First-principles data

Calculations on Rb$_{3}$Fe$_{2}$Br$_{2}$Cl$_{7}$ (C2/m) with r²SCAN+U+rVV10 yield an E$_{f}$ of -1.54 eV atom⁻¹.

Calculations on the lithium cobalt oxide LiCo$_{3}$O$_{6}$ (C2/m) with r²SCAN+U yield an E$_{f}$ of -1.21 eV atom⁻¹.

With r²SCAN+rVV10, we obtain for the mercury oxide Hg$_{3}$O$_{2}$ (P2$_{1}$/c) an E$_{f}$ of -0.34 eV atom⁻¹.

With GGA-PBE, we obtain for the lanthanum zinc bismuth oxide LaZnBiO (P4/nmm) an E$_{f}$ of -1.64 eV atom⁻¹.

Calculations on ordered Na$_{0.5}$Li$_{0.5}$BaF$_{3}$ (Fm-3m) with r²SCAN+rVV10 yield an E$_{f}$ of -3.75 eV atom⁻¹.

With GGA-PBE, we obtain for intermetallic Li$_{4}$CeTl$_{3}$ (Im-3m) an E$_{f}$ of -0.10 eV atom⁻¹.

With r²SCAN0, we obtain for ordered Rb$_{0.2}$Li$_{0.8}$F (Cmmm) an E$_{f}$ of -3.14 eV atom⁻¹.

With GGA-PBE, we obtain for LiSiB$_{3}$ (R-3m) an E$_{f}$ of -0.14 eV atom⁻¹.

Calculations on the barium lutetium zinc oxide BaLu$_{2}$ZnO$_{5}$ (Imm2) with r²SCANh yield an E$_{f}$ of -3.13 eV atom⁻¹.

With r²SCAN, we obtain for LaAu4Sb2 (R-3m) an E$_{f}$ of -0.43 eV atom⁻¹.

With r²SCAN+rVV10, we obtain for MnS$_{2}$ (manganese disulphide) (R-3m) an E$_{f}$ of -0.78 eV atom⁻¹. Measurements on MnS2 (Pa-3) find a formation enthalpy of -223.9 kJ/mol (298 K).

Calculations on CdI$_{2}$ (cadmium diiodide) (P4$_{2}$/nmc) with GGA-PBE yield an E$_{f}$ of -0.62 eV atom⁻¹. Experimentally, CdI2 (phase not stated) has a formation enthalpy of -48 kcal/mol (298 K).